Computed values

layered hexagonal (held flat) AlN with Hf on 6.25% of the cation sites and compensating vacancies on 2.08% of the cation sites, clamped to the wurtzite phase's (0001) plane at +1% biaxial strain, one quasi-random Al44Hf3N48 cell by PBEsol (remark: not checked against measurements) -> energy referenced to the wurtzite film 251.8 meV per formula unit